Calculated properties

According to PBE+D3(BJ), WS2 in P63/mmc (+1% biaxial strain in the (0001) plane) has a lattice strain perpendicular to the (0001) planes of -0.314 %.
According to PBEsol, Cu1 Li2 Na1 O2 in I4mm, No. 107 (+3% biaxial strain in the (001) plane) has a cell parameter a of 3.724 Å, a c of 10.39 Å, a D<sub>calc</sub> of 3.052 g/cm³, a mean nearest-neighbor separation of 1.934 Å, a d<sub>min</sub>(Cu–first shell) of 1.788 Å and a distance from copper to the furthest atom in its first coordination sphere of 1.805 Å.
At the PBEsol level, Zn3InPAs2 in P-6m2 shows a cell volume per atom of 20 Å³ per atom.
According to rigid-ion Morse (force field), barium metatitanate (BaTiO<sub>3</sub>) in Amm2, No. 38 (+2.4% biaxial strain in the (001) plane, other dimensions held) (remark: doubtful) has an energy difference ΔE with respect to the unstrained lattice of 17.16 meV per atom and a mean in-plane stress σ<sub>∥</sub> (positive = tensile) of 8.431 GPa.
According to PBE, ordered Si<sub>0.5</sub>Ge<sub>0.5</sub> in R3, No. 146 has a cell parameter a of 9.723 Å, a c of 5.795 Å, a D<sub>calc</sub> of 4.230 g/cm³, a mean nearest-neighbor separation of 2.434 Å and a shortest Si nearest-neighbor distance of 2.426 Å.
At the PBEsol level, Ge2Si3O10 in C2 shows a hole effective mass m<sub>h</sub>* harmonically averaged over directions of 2.342 mₑ.
According to MACE-MPA-0 (machine-learned potential), ordered PdCuIn<sub>0.5</sub>Ga<sub>0.5</sub> in P-6m2, No. 187 has a Voigt–Reuss–Hill shear modulus of 34.42 GPa, a modulus of elasticity (Hill average) of 94.60 GPa, an elastic stiffness coefficient c<sub>11</sub> of 195.0 GPa, an elastic stiffness coefficient c<sub>12</sub> of 124.2 GPa, an elastic stiffness coefficient c<sub>13</sub> of 64.50 GPa and an elastic stiffness coefficient c<sub>33</sub> of 234.5 GPa.
According to PBEsol, Cu5 Ni2 in C2/m, No. 12 (+3.6% biaxial strain in the (001) plane) has an electronic density of states near the Fermi level (within about 0.2 eV) of 0.548 states/eV per atom, an energy difference ΔE with respect to the unstrained lattice of 16.86 meV per atom and a mean in-plane stress σ<sub>∥</sub> (positive = tensile) of 5.838 GPa.
At the r²SCAN level, SiSn in R3m shows a cell volume per atom of 27 Å³ per atom.
At the PET-OMat-S (machine-learned potential) level, ordered Zr<sub>0.5</sub>Ti<sub>0.5</sub>Si in P2<sub>1</sub>/m, No. 11 (-0.5% biaxial strain in the (100) plane) shows a cell volume per atom of 16 Å³ per atom.
At the GFN1-xTB (tight binding) level, AlB3N4 in Amm2 (at 2 GPa) shows an electron band mass of 1.18 mₑ.
At the GFN1-xTB (tight binding) level, ordered PbSe<sub>0.5</sub>Te<sub>0.5</sub> in R-3m, No. 166 (-0.5% biaxial strain in the (0001) plane) (remark: without LO-TO splitting) shows a highest-frequency Γ mode without LO–TO splitting of 169 cm-1.